Calculated properties

Calculations on trigonal BiSbS [P3̄m1] with r2SCAN+rVV10 yield a volume of 28.6 Å³ per atom.